* orthorhombic Ca4NF5 [Immm]: r2SCAN mean on site force constant (Ca) 143 N/m, mean on site force constant (N) 151 N/m, mean on site force constant (F) 79 N/m
* Cu2CdGeSe2S2 [C2]: r2SCAN mean on site force constant (Cu) 61 N/m, mean on site force constant (Cd) 86 N/m, mean on site force constant (Ge) 207 N/m, mean on site force constant (Se) 133 N/m, mean on site force constant (S) 147 N/m
* tetragonal Zn2CdMg2S5 [I-4m2]: r2SCAN mean on site force constant (Mg) 118 N/m, mean on site force constant (Cd) 104 N/m, mean on site force constant (Zn) 102 N/m, mean on site force constant (S) 136 N/m
* monoclinic Ag3AsO4 [C2/c]: r2SCAN mean on site force constant (Ag) 84 N/m, mean on site force constant (As) 700 N/m, mean on site force constant (O) 224 N/m
* Sr4Zr4O11 [Pm]: r2SCAN mean on site force constant (Sr) 97 N/m, mean on site force constant (Zr) 321 N/m, mean on site force constant (O) 156 N/m
* orthorhombic WTaRbO6 [Ima2]: r2SCAN mean on site force constant (Rb) 16 N/m, mean on site force constant (Ta) 469 N/m, mean on site force constant (W) 729 N/m, mean on site force constant (O) 246 N/m
* monoclinic Pd7Se2 [P21/c]: r2SCAN mean on site force constant (Pd) 93 N/m, mean on site force constant (Se) 131 N/m
* monoclinic Ge2SbSe3 [P21/m]: r2SCAN+rVV10 mean on site force constant (Ge) 99 N/m, mean on site force constant (Sb) 106 N/m, mean on site force constant (Se) 99 N/m
* rhombohedral ZnMgO2 [R-3m]: r2SCAN mean on site force constant (Mg) 179 N/m, mean on site force constant (Zn) 141 N/m, mean on site force constant (O) 170 N/m
* rhombohedral Na3VO4·3H2O [R3]: r2SCAN mean on site force constant (Na) 57 N/m, mean on site force constant (V) 803 N/m, mean on site force constant (O) 349 N/m, mean on site force constant (H) 242 N/m
* orthorhombic Sc2S3 [Fddd]: r2SCAN mean on site force constant (Sc) 137 N/m, mean on site force constant (S) 120 N/m
* cubic Ga6FeTb4Ge6 [Im-3m]: r2SCAN mean on site force constant (Tb) 106 N/m, mean on site force constant (Fe) 91 N/m, mean on site force constant (Ga) 76 N/m, mean on site force constant (Ge) 92 N/m
* La3ScO6 [Cmc21]: r2SCAN mean on site force constant (La) 196 N/m, mean on site force constant (Sc) 346 N/m, mean on site force constant (O) 135 N/m
* orthorhombic NiTiGe [Pnma]: r2SCAN mean on site force constant (Ti) 156 N/m, mean on site force constant (Ni) 150 N/m, mean on site force constant (Ge) 218 N/m
* cubic Cd3HgS4 [P-43m]: r2SCAN+rVV10 mean on site force constant (Hg) 70 N/m, mean on site force constant (Cd) 97 N/m, mean on site force constant (S) 126 N/m
* Er2Y5Pd2Te2 [Imm2]: r2SCAN mean on site force constant (Er) 81 N/m, mean on site force constant (Y) 79 N/m, mean on site force constant (Pd) 62 N/m, mean on site force constant (Te) 94 N/m
* tetragonal AlInZnTe4 [I-4]: r2SCAN+rVV10 mean on site force constant (Zn) 82 N/m, mean on site force constant (In) 118 N/m, mean on site force constant (Al) 135 N/m, mean on site force constant (Te) 108 N/m
* tetragonal MgAg2GeTe4 [I-42m]: r2SCAN+rVV10 mean on site force constant (Ag) 57 N/m, mean on site force constant (Mg) 68 N/m, mean on site force constant (Ge) 153 N/m, mean on site force constant (Te) 108 N/m
* rhombohedral Sr6ScCrB6O18 [R-3]: r2SCAN+U mean on site force constant (Sr) 120 N/m, mean on site force constant (Sc) 238 N/m, mean on site force constant (Cr) 391 N/m, mean on site force constant (B) 614 N/m, mean on site force constant (O) 306 N/m
* orthorhombic AgBa2F8 [Immm]: r2SCAN mean on site force constant (Ag) 464 N/m, mean on site force constant (Ba) 102 N/m, mean on site force constant (F) 89 N/m
* tetragonal ZnAgTe2 [I-42d]: r2SCAN+rVV10 mean on site force constant (Ag) 72 N/m, mean on site force constant (Zn) 83 N/m, mean on site force constant (Te) 105 N/m
* Fe(PO4)F [C2/c]: r2SCAN+U mean on site force constant (Fe) 253 N/m, mean on site force constant (P) 745 N/m, mean on site force constant (O) 295 N/m, mean on site force constant (F) 112 N/m
* cubic RhMnTiSi [F-43m]: r2SCAN mean on site force constant (Ti) 231 N/m, mean on site force constant (Mn) 218 N/m, mean on site force constant (Rh) 252 N/m, mean on site force constant (Si) 161 N/m
* orthorhombic VRbO3 [Pbcm]: r2SCAN mean on site force constant (Rb) 36 N/m, mean on site force constant (V) 799 N/m, mean on site force constant (O) 253 N/m
* Rb4Fe2O5 [C2/c]: r2SCAN+U mean on site force constant (Rb) 43 N/m, mean on site force constant (Fe) 338 N/m, mean on site force constant (O) 155 N/m
* trirutile Ta2MgO6: r2SCAN mean on site force constant (Mg) 149 N/m, mean on site force constant (Ta) 466 N/m, mean on site force constant (O) 236 N/m
* monoclinic ScO2 [C2/m]: r2SCAN mean on site force constant (Sc) 261 N/m, mean on site force constant (O) 229 N/m
* monoclinic CdCu2GeTeS3 [Cm]: r2SCAN mean on site force constant (Cu) 58 N/m, mean on site force constant (Cd) 84 N/m, mean on site force constant (Ge) 203 N/m, mean on site force constant (Te) 139 N/m, mean on site force constant (S) 136 N/m
* calcite-type FeBO3 [R-3c]: r2SCAN+U mean on site force constant (Fe) 233 N/m, mean on site force constant (B) 598 N/m, mean on site force constant (O) 335 N/m
* W3MoSe8 [P-6m2]: r2SCAN+rVV10 mean on site force constant (W) 375 N/m, mean on site force constant (Mo) 357 N/m, mean on site force constant (Se) 201 N/m
* BaAsSe3 [P21/c]: r2SCAN+rVV10 mean on site force constant (Ba) 57 N/m, mean on site force constant (As) 259 N/m, mean on site force constant (Se) 97 N/m
* orthorhombic Cr2S2IBr [Pmm2]: r2SCAN+rVV10 mean on site force constant (Cr) 183 N/m, mean on site force constant (S) 156 N/m, mean on site force constant (I) 81 N/m, mean on site force constant (Br) 79 N/m